Calculated properties

Compound & Space group & System & Functional & Result \\
\hline
Li12Mg3Zr6N14 & P-3 & - & HSE & computed least direct gap 3.38 eV; computed band gap with spin-orbit coupling 3.12 eV \\
Si3O3N2 & Cc & - & r²SCAN & density 2.75 g/cm³; energy above competing phases 16 meV/atom; cohesive energy 6.27 eV/atom \\
BaHf8C4O8 & P-3m1 & - & r²SCAN & magnetic moment 0.00 μB/atom \\
Sr5Ag2Bi5 & C2/m & - & r2SCAN+rVV10 & magnetic moment 0.00 μB/atom \\
Mg2CoN2 & Cmme & - & HSE & computed least direct gap 1.96 eV \\
Ni8IrAl8Si2 & R3m & - & r²SCAN & formation energy -0.64 eV/atom \\
BeSi3As2 & P-4m2 & - & r²SCAN & magnetic moment 0.00 μB/atom \\
MgHf3N & Cmcm & - & r²SCAN & volume 17.8 Å³/atom \\
PaS2Br & Cmcm & - & r2SCAN+rVV10 & magnetic moment 0.00 μB/atom \\
SnGeO3 & R-3 & - & r²SCAN & density 4.94 g/cm³; cohesive energy 4.63 eV/atom \\
Mg3Ni7B2 & R-3m & - & r²SCAN & magnetic moment 0.00 μB/atom \\
Gd3CuO6 & P-1 & (1-10) slab & r²SCAN & surface energy 1.07 J/m2 \\